DFT results

[r2SCAN+rVV10] x = 1.75 composition of a-SiOₓ modeled by Si40O70, one triplet O2 molecule, at one cell's bottleneck, in a ring of 8 Si and 8 O atoms, centred 2.3 Å from the nearest atom of the undisturbed glass, closest contact O to O 2.65 Å, at the transition state (remark: the glass is a bond-switching model; the search can miss sites where the gas takes an electron or reacts): net molecular charge (Bader) = -0.02 e, integrated spin density on the molecule divided by the free-molecule value = 0.99, molecular bond length = 1.223 Å, maximum displacement d_max of any glass atom = 0.32 Å, glass strain energy = 0.12 eV